Calculated properties

Formula	Case	Functional	Remark	Y 3d5/2 binding energy (referenced to the vacuum level of the adsorbate-free surface, calibrated to one measured line) [eV]
bare bixbyite Y2O3(111)	surface Y atom (bonded to 5 O, and to Cl of the adsorbate; 0.9 Å below the adsorbate-free surface's top heavy atom; one of 3 alike) beside reacted HCl (split into Cl (on Y) and H (on O)), coverage 0.52 per nm²	r²SCAN ΔSCF on r²SCAN+rVV10 geometries	its lab check passed, but had no case like this; its calibration, in a metal, may not carry over; other products may be lower; less sure for a transition metal in a compound	161.08
silanol-terminated SiO<sub>2</sub> (α-cristobalite, (101) face) with 4.9 single ≡Si–OH sites per nm²	Y atom (in C12H14O3Y; bonded to 9 C, and to 2 O of the surface) of the adsorbed product of the step O-Y(MeCp)2* + O3 → O-Y(MeCp)(MeCpO3)* (earlier: Y(MeCp)3 binds at O-H and loses MeCp as MeCpH), areal coverage of 0.61 per square nanometer	PBEsol ΔSCF on r²SCAN+rVV10 geometries	its lab check passed, but had no case like this; its calibration, in a metal, may not carry over; the product may have lower forms; less sure for a transition metal in a compound	162.14